Computed values

With DLPNO-CCSD(T)/CBS//B3LYP-D4 plus ωB97M-V/SMD solvation, we obtain for silicon cluster Si(SiH<sub>3</sub>)(OH)<sub>2</sub>-H: Si-H cleavage by aqueous F⁻ with NH<sub>4</sub>⁺ (3 further explicit waters, etchant at 1 mol/L, its parts already together, associative path) (remark: this method missed its lab check) a Δ‡G at 25 °C (greatest increase from the reactants or any preceding local minimum) of 69.8 kJ/mol and a log₁₀(k<sub>TST</sub>/s⁻¹) per bond (25 °C, [preassociated etchant] = 1 M) of 0.6.
Calculations on a •N≡Ga3 dangling bond with an added F, near the interface of Al<sub>2</sub>O<sub>3</sub> on GaN(0001) (1.2 Å into the GaN from interface 2, the N face, (000-1), of GaN against Al2O3) with HISS (remark: one site in one model; the site was built around H, so may be tight; a lower structure may be missing; not checked against measurements) yield a dissociation energy for release of a free F atom, defect charge q = 0 in both initial and final states of 2.58 eV and a F BE w.r.t. isolated atom (Fermi level at GaN VB maximum, positive = bound) of 2.58 eV.
Calculations on one impact of a neutral 15 eV Ar atom on chlorinated monoclinic HfO<sub>2</sub>(-111) with 2.3 terminal Cl per nm² and 6.9 bridging Cl per nm² (incident along the normal, aimed at a point 0.1 Å from the highest Hf atom, on a line that passes 0.10 Å from Hf at the top and 1.27 Å from O 1.5 Å below the top, slab at 0 K, depths below the host's highest atom, negative above it) with r²SCAN molecular dynamics (remark: one trajectory, not a mean) yield an instantaneous projectile kinetic energy (t = 1.3 fs) of 15.03 eV, an instantaneous projectile kinetic energy (t = 8.9 fs) of 14.97 eV, an instantaneous projectile kinetic energy (t = 16.6 fs) of 14.44 eV, an instantaneous projectile kinetic energy (t = 24.3 fs) of 12.53 eV, an instantaneous projectile kinetic energy (t = 34.3 fs) of 7.91 eV and an instantaneous projectile kinetic energy (t = 44.2 fs) of 0.81 eV.
With r²SCAN+rVV10, we obtain for monolayer α-In<sub>2</sub>Se<sub>3</sub>-type Ga<sub>2</sub>S<sub>2</sub>Se whose planes run S, Ga, S, Ga, Se from the bottom (the polar form is the one with its fourfold metal below, uniform polarization reversal at fixed lattice, starting with the fourfold metal below and sixfold above, s is the path length over all atoms) (remark: not checked against measurements) an electrostatic potential difference Δφ at reaction coordinate s = 2.36 Å, vacuum above minus below of 0.43 V, an electrostatic potential difference Δφ at reaction coordinate s = 2.75 Å, vacuum above minus below of 0.73 V, an electrostatic potential difference Δφ at reaction coordinate s = 3.06 Å, vacuum above minus below of 1.01 V, an electrostatic potential difference Δφ at reaction coordinate s = 3.33 Å, vacuum above minus below of 1.25 V, an electrostatic potential difference Δφ at reaction coordinate s = 3.65 Å, vacuum above minus below of 1.50 V and an electrostatic potential difference Δφ at reaction coordinate s = 3.96 Å, vacuum above minus below of 1.66 V.
Calculations on a single Au adatom at a B step (with a triangular microfacet) of Mg(0001) with r²SCAN+rVV10 (remark: this method missed its lab check on metal adatoms; the adatom is metastable, as it's lower once it enters or rearranges the surface) yield an E<sub>ads</sub>(step foot) relative to the gas-phase atom (negative = exothermic) of -4.477 eV.
Calculations on thermal ALD of CuAl2 on Al/Cu-terminated θ-CuAl2(101) from Cu(dmap)2, then Al(CH3)3 (doses: 10 Pa for 2 s then 100 Pa for 10 s, with 5 s purges, dmap: 1-dimethylamino-2-propoxide) with a mean-field microkinetic model on optB88-vdW//rev-vdW-DF2 (worse than guessing on published processes) (remark: this model missed its lab check; the precursor already loosens a ligand as it lands; the model has no sink for the precursor's carbon, so any that stays limits growth; saturation is unsure, as dense layers rebuild the surface; growth, off the film's composition, with solid C favoured; the co-reactant alone keeps depositing its own metal; not yet steady) yield a net per-cycle Al growth at 400 °C of 2.5 atoms/nm² and a net per-cycle Cu growth at 400 °C of 0.48 atoms/nm².
With DD-PBE0 on HSE06 geometries, we obtain for Nb on Si's site in 4H-SiC (P63mc) (4H polytype, charge 0, spin 1/2, on the quasi-cubic site of Si, about C1 symmetry, nucleus: Nb with 4 C at 2.02 to 2.12 Å, part of the defect and with the most spin) (remark: transition-metal guests' couplings missed their lab check; not fully relaxed; much of the isotropic part may be the PAW potential's error; the PAW potential put a test molecule's isotropic part far off; the orbital term is left out, and may be large) a ⁹³Nb Fermi contact hyperfine coupling a<sub>iso</sub> of -113 MHz.
With PBEsol ΔSCF on r²SCAN+rVV10 geometries, we obtain for a Si atom (in C5H16NSi, which has no bond to the surface; bonded to 3 C and N) of reacted SiMe3(NMe2) (turned into C5H16NSi (with H from the slab, with no bond to the surface)) on OH/H<sub>2</sub>O-terminated GaN(0001) (3:1, one adsorbate on each top Ga atom) (coverage 0.95 per nm²) (remark: not checked against measurements; the slab has an unscreened polarization field; the surface is metastable, as it has a lower form; other products may be lower) a ΔBE(Si 2p3/2) vs. Si bonded to N and 3 C in Me3SiNMe2(g) of 1.04 eV.